Calculated properties

r2SCAN on r2SCAN+rVV10 geometries gives an N atom (bonded to 2 C and Hf) of intact adsorbed Hf(NMe2)4 on clean (0001) surface of β-Si<sub>3</sub>N<sub>4</sub> (coverage = 0.67/nm2) (remark: the surface is metastable, as it has a lower form; partly dissociated, with a bond stretched by over 18%) a Bader atomic charge q(N) in the electronic ground state of -1.27 e, a final-state Bader charge of N, including the core-hole charge of -1.19 e and a ΔN<sub>Bader</sub> of the adsorbate (core-hole state minus ground state, overestimates charge transfer) of 0.26.